| Crystal | Symmetry | System | Method | net spin magnetisation per cell [μ_B] | Maximum spin magnetic moment on a single atom [μ_B] |
|---|---|---|---|---|---|
| MnTiF6 | R-3, #148 | neutral titanium self-interstitial, 32-atom supercell | DFT-PBEsol | 22 | 4.312 |
| Ba2HfS4 | P21/m, #11 | arsenic substitutional on sulfur (site 1 of 3), on 1 of 16 sublattice sites | DFT-r2SCAN | 1 | 0.442 |